DFT results

1. unpassivated, adsorbate-free Si(001) surface, 2×1, reaction Si3H8(g) → SiH(SiH3)2* + H* (dissociative adsorption; SiH(SiH3)2 goes to the Ge atom and H to the Si atom) at the two atoms of one dimer (bare Si and bare Ge), A = 2.36 nm² per surface cell: r2SCAN+rVV10 (remark: not checked against measurements) E<sub>ads</sub> of the unreacted molecule (negative = bound) -0.83 eV, reaction energy from separated reactants to product -2.50 eV
2. Cu(111) (clean surface), reaction RuO4 → RuO3* + O* at a full inhibitor layer of trichloro(propyl)silane (bound by Si(nPr)Cl3 → SiC3H7Cl2* + Cl*; 2.0 per nm²), A = 1.48 nm² per cell: r2SCAN+rVV10 (remark: not checked against measurements; from a constrained structure, not a true saddle; the inhibitors move aside, over an unknown barrier; the top may be a constrained point on the way into the layer) transition-state energy relative to the separated reactants -0.43 eV, ΔE<sub>TS</sub>, inhibited minus uninhibited surface, each at its best site 2.37 eV
3. RuCl4 adsorbed on the Ru(0001) surface: detailed balance with unit sticking on r2SCAN+rVV10//rev-vdW-DF2 (remark: the same calculation in rev-vdW-DF2 missed its lab check on binding energies; may be bound too weakly, as this method favours another spin) log10 k<sub>des</sub>(200 °C) in s⁻¹ -52.7, log10 k<sub>des</sub>(300 °C) in s⁻¹ -40.4, log10 k<sub>des</sub>(400 °C) in s⁻¹ -31.8
4. *CH<sub>3</sub>CH(CH<sub>3</sub>)NC(CH<sub>2</sub>)NC(CH<sub>3</sub>)CH<sub>3</sub> → *CH<sub>3</sub>CH(CH<sub>2</sub>)NC(CH<sub>2</sub>)NC(CH<sub>3</sub>)CH<sub>3</sub> + *H on the Ni/Si-terminated NiSi(111) facet: harmonic transition-state theory on RPBE//rev-vdW-DF2 (remark: the surface itself rearranges) log10 of the reverse rate coefficient in s⁻¹ per surface site at 300 °C, for unit coverages of the reacting species -10.7
5. PhEt adsorbed on Mo(321), PhEt: ethylbenzene: optB88-vdW//rev-vdW-DF2 (remark: the same calculation in rev-vdW-DF2 missed its lab check) adsorption energy (negative values indicate binding) -2.41 eV, formation energy referenced to gas-phase CH<sub>4</sub> and H<sub>2</sub> 5.00 eV
6. Ti<sub>2</sub>CN in #141, vacancy-mediated Cu diffusion, ordered compound, not a random alloy, X_Ti–V_Ti pair (X = migrating atom): r2SCAN (remark: this method missed its lab check) activation energy of diffusion at a fixed vacancy concentration 3.43 eV
7. (2×1) Si(100) with H on every dimer atom, one each, etch step (*Ge)2(*SiH)SiH + F2(g) → (*Ge)(*SiH)SiHF + *GeF (F2 breaking the Si-Ge back bond; Ge in place of two of the site's Si neighbours), surface area of 1.18 nm² per cell: ωB97M-V//r2SCAN+rVV10 (remark: not checked against measurements) reaction energy relative to the separated reactants -6.33 eV
8. aqueous half-reaction [Cu(C4H4O6)(H2O)3] + e⁻ ⇌ [Cu(C4H4O6)(H2O)2]⁻ + H2O, ligand, in any protonation state: L-tartrate: ωB97M-V/SMD//B3LYP-D4 with 12 explicit outer waters (remark: the method's mean absolute error on like measurements is 0.19 V) standard potential E° vs. SHE -0.20 V
9. amorphous oxide of In and Ga in the atomic ratio 1:5, Ga atom (bonded to 4 O and 1 H; to 5 O without the defect; 1.89 Å from the defect) at an O vacancy holding one H (charge -1; as H on metal; the missing O was bonded to 3 Ga; nearest metals Ga at 1.6 Å, In at 1.8 Å, Ga at 2.1 Å, Ga at 3.1 Å and Ga at 3.4 Å): r2SCAN (remark: such values missed their lab check; a learned potential made the glass; metals trap two of the electrons, and in HSE06 such forms are almost never as stable as charge +1) gallium-71 quadrupolar coupling C_Q -27.1 MHz, η<sub>Q</sub> 0.77
10. low-density amorphous structure of InGaZnO<sub>4</sub> at 4.75 grams per cubic centimetre, In atom (neighbours O at 2.04, 2.07, 2.14, 2.16 and 2.30 Å; nearest metal Ga at 2.99 Å; 3.68 Å from the defect) at an O vacancy holding one H (charge 0; as H on metal; the missing O was bonded to 2 In and 1 Ga; nearest metals Ga at 1.7 Å, In at 2.7 Å, Zn at 3.3 Å, Ga at 3.3 Å and In at 3.4 Å): r2SCAN (remark: a learned potential made the glass) local s spin magnetization inside the PAW sphere 0.002 electrons, on-site p spin magnetisation within the PAW radius 0.001 electrons, d-orbital spin population in the atom's PAW sphere 0.000 electrons
11. gas-phase reaction Ru(EtCp)Me(CO)2 + SiH4 → Ru(EtCp)H(CO)2 + SiH3Me: ωB97M-V//PBE0-D3(BJ) (remark: not checked against measurements) ΔH_298K for the reaction -70.4 kJ mol⁻¹, reaction Gibbs energy, Δ<sub>r</sub>G, at T = 298 K and p = 1 bar -77 kJ mol⁻¹, reaction Gibbs energy, Δ<sub>r</sub>G, at T = 500 K and p = 1 bar -81 kJ mol⁻¹, reaction Gibbs energy, Δ<sub>r</sub>G, at T = 700 K and p = 1 bar -84 kJ mol⁻¹
12. cuprite dicopper oxide, Ga incorporated on the Cu sublattice (Ga<sub>Cu</sub>), Δμ<sub>i</sub> = 0 for all elements, relative to the elemental phases: rev-vdW-DF2 with HSE06 band edges (remark: not checked against measurements) defect formation enthalpy with the Fermi energy at midgap -0.02 eV, q minimizing the formation energy E<sub>f</sub>(q) at E<sub>F</sub> = E<sub>g</sub>/2 above the VBM 0.00 e
13. interstitial S inside the layer of free-standing Janus 2H-MoSSe monolayer: dielectric-dependent range-separated hybrid r2SCAN (remark: the same atoms are lower as another defect; such values missed their lab check) charge-state transition level (+2/+1) referenced to the VBM 0.12 eV, charge-state transition level (+2/+1) under the CBM 2.47 eV, (+2/+1) charge transition level relative to the vacuum level -6.21 eV, charge-state transition level (+1/0) referenced to the VBM 0.84 eV, charge-state transition level (+1/0) under the CBM 1.75 eV, (+1/0) charge transition level relative to the vacuum level -5.49 eV
14. 4H-carborundum in #186, Fe incorporated on the Si sublattice (Fe<sub>Si</sub>), 4H polytype, charge +1, spin 3/2, on the hexagonal site of Si, about C3v symmetry, nucleus: Si with 4 C at 1.87 to 1.89 Å, 3.13 Å from the atom with the most spin, mean of 3 alike: HSE06 (remark: the ground state is unsure; the isotropic part lacks core polarization) eigenvalue of A(²⁹Si) closest to zero -10.3 MHz, intermediate-magnitude principal value of the ²⁹Si hyperfine tensor -10.8 MHz, largest-magnitude principal value of the ²⁹Si hyperfine tensor -14.3 MHz
15. coincidence interface of B20 CoSi(001) with Ti(0001), 6:15 surface cells in registry, relative rotation 0°, titanium strained by 3.4% and -0.5%: r2SCAN+rVV10 (remark: not checked against measurements; an idealized interface; the partner is strained, as a thick film wouldn't be; the partner has distorted; the interface was relaxed in a higher electronic state; its electronic or magnetic state is unsure) W<sub>sep</sub> for cleavage within the CoSi, interfacial CoSi layer left on the interface 4.03 J m-2
16. gaseous AlS, name: aluminium monosulfide: binary-encounter-Bethe (BEB) theory on Hartree-Fock orbitals with an ωB97M-V threshold (remark: not checked against measurements) total electron-impact ionization cross section at 70 eV 7.96 Å², total electron-impact ionization cross section at 100 eV 7.14 Å², total electron-impact ionization cross section at 200 eV 5.04 Å², total electron-impact ionization cross section at 500 eV 2.71 Å², total electron-impact ionization cross section at 1000 eV 1.58 Å²